{"formula": "wurtzite GaN with Sc on 33.3% of the cation sites", "case": "(0001) film at +3% biaxial strain, one quasi-random Ga32Sc16N48 cell, uniform polarization reversal through the layered hexagonal structure", "xc": "PBEsol", "remark": "not checked against measurements", "ferroelectric switching barrier [meV per formula unit]": 158.7, "reaction energy of polarization switching, E_final − E_initial, without dopant rearrangement [meV per formula unit]": 0.7}
{"formula": "HfO2 (Pca2₁)", "case": "(111)-oriented film under -2% epitaxial (biaxial) strain, coherent switching in which polar and spacer layers interchange", "xc": "LDA", "remark": "not checked against measurements", "ferroelectric switching barrier [meV per formula unit]": 66.4, "switched charge density along c divided by two (Ps) [μC cm⁻²]": 60.7}
{"formula": "wurtzite AlN co-doped with Mg (16.7% of cation sites) and V (8.33% of cation sites)", "case": "zero pressure, single Al36Mg8V4N48 SQS realization, uniform (no nucleation or domain walls) switching through the layered hexagonal structure", "xc": "HSE06 on r²SCAN+rVV10 geometries", "remark": "not checked against measurements", "ferroelectric switching barrier [meV per formula unit]": 155.8}
{"formula": "Pca2_1 Hf0.5Zr0.5O2:(Al,Y) with 6.25% Al and 6.25% Y on the cation sublattice and 3.12% charge-compensating V_O on the O sublattice", "case": "zero stress, single Hf14Zr14Al2Y2O62 SQS, lowest-energy unconstrained switching path found, 32 f.u. reversed", "xc": "r2SCAN", "remark": "not checked against measurements", "ferroelectric switching barrier [meV per formula unit]": 53.9}